Calculated properties

| Crystal | Symmetry | Method | Result |
|---|---|---|---|
| La3Mg3IrPd2 | P-62m | r2SCAN | field gradient Vzz (Ir) 3.69 ×10²¹ V/m²; field gradient's asymmetry (Ir) 0.00; quadrupole coupling size (Ir) 72.7 MHz; highest NQR line (Ir) 36.4 MHz |
| Ca2AuZn4Ge3 | P-4m2, no. 115 | r2SCAN | field gradient Vzz (Au) -15.2 ×10²¹ V/m²; field gradient's asymmetry (Au) 0.00 |
| Fe2Pt2Cu | C2/m, no. 12 | r2SCAN | field gradient Vzz (Pt) -5.86 ×10²¹ V/m²; field gradient's asymmetry (Pt) 0.41 |
| LaPtAuSn2 | P21/m, no. 11 | r2SCAN | field gradient Vzz (Au) -13.3 ×10²¹ V/m²; field gradient's asymmetry (Au) 0.11; quadrupole coupling size (Au) 175 MHz; highest NQR line (Au) 87.9 MHz |
| RhAuBi6 | R-3, no. 148 | r2SCAN+rVV10 | field gradient Vzz (Au) 11.1 ×10²¹ V/m²; field gradient's asymmetry (Au) 0.00; quadrupole coupling size (Au) 147 MHz; highest NQR line (Au) 73.6 MHz |
| Ca2CoRh2Ir2B4 | Fmmm, no. 69 | r2SCAN | field gradient Vzz (Ir) 17.2 ×10²¹ V/m²; field gradient's asymmetry (Ir) 0.23 |
| BaPdPt | Imma, no. 74 | r2SCAN | field gradient Vzz (Pt) -32.7 ×10²¹ V/m²; field gradient's asymmetry (Pt) 0.04 |
| PbCuHgO4 | Imma, no. 74 | r2SCAN+U | field gradient Vzz (Hg) 13.9 ×10²¹ V/m²; field gradient's asymmetry (Hg) 0.18; quadrupole coupling size (Hg) 130 MHz; highest NQR line (Hg) 65.2 MHz |